Computed values

Task: estimate the RPBE on rescaled r2SCAN geometries result for interstitial B paired with interstitial O in Cu (space group Fm-3m) (108-site supercell, 1.35 Å apart, sharing 3 host neighbours, B beside 6 Cu, O beside 4 Cu) (remark: not checked against measurements; the lone B has another site of nearly the same energy).
Answer: binding energy (positive for attraction) 0.410 eV

Task: estimate the PBEsol on rescaled r2SCAN geometries result for interstitial N paired with Si substituting for Al in Al (space group Fm-3m) (108-site supercell) (remark: not checked against measurements; takes r2SCAN's k-mesh correction, which is too large for this functional).
Answer: E$_b$ of the most stable configuration found (E$_b$ > 0 for attraction) 0.041 eV